Computed values

Ge(100)-(2×1):Cl with one Cl on each dimer atom, etch step (*Ge)GeCl3 + *Ge-Cl → *Ge-*Ge + GeCl4(g), where the two that stay were already bonded before the step (GeCl4 leaving, with a neighbour's Cl; once the site has reacted with 2 HCl), 1.28 nm^2 surface supercell | r2SCAN+rVV10 (remark: includes the strain of a crowded layer) | r(Ge-Cl) at the TS, bond formed: 2.44 Å | r(Ge-Cl) at the TS, bond broken: 2.32 Å | Ge-Ge interatomic distance at the saddle point, a bond the reaction breaks: 3.80 Å | minimum possible magnitude of the TS imaginary frequency: 98 cm-1
Si0.5Ge0.5(100) 2×1 with a single Cl bonded to each dimer atom, etch step (*Si)GeCl3 + HCl(g) → *SiH + GeCl4(g) (HCl breaking the last Ge-Si back bond; once the site has reacted with 2 Cl2), starting geometry around one Ge atom: Ge-Cl bonds of 2.17, 2.17 and 2.17 Å, Ge-Si bond of 2.52 Å, in a cell of 1.22 nm² | r2SCAN+rVV10 (remark: includes the strain of a crowded layer; one random arrangement of the alloy; the saddle covers only a later part of the step) | r(Ge-Cl) at the TS, bond formed: 2.84 Å | r(Si-H) at the TS, bond formed: 2.32 Å | r(Cl-H) at the TS, bond broken: 1.36 Å | r(Ge-Si) at the TS, bond broken: 6.47 Å | minimum possible magnitude of the TS imaginary frequency: 44 cm-1
Si(100)-(2×1):Cl with one Cl on each dimer atom, etch step (*Si)2(*SiCl)GeCl → the surface without it + GeCl2(g) (GeCl2 leaving, with its neighbour's Cl; Ge in place of the reacting Si atom), 1.18 nm^2 surface supercell | r2SCAN+rVV10 (remark: the saddle covers only part of the step) | r(Ge-Cl) at the TS, bond formed: 2.80 Å | r(Si-Cl) at the TS, bond broken: 2.10 Å | length of the shortest of 3 scissile Ge-Si bonds in the transition-state geometry: 2.57 Å | Ge–Si separation at the saddle point (longest of 3 bonds broken in the reaction): 4.27 Å | minimum possible magnitude of the TS imaginary frequency: 68 cm-1